{"formula": "BaSrNi2O6", "sg": "Fm-3m", "xc": "RPA@r2SCAN", "remark": "doubtful: the cell and its end members may not have kept one structure", "energy of mixing from SrNiO3 and BaNiO3 in the Pm-3m structure [meV/atom]": -14.09}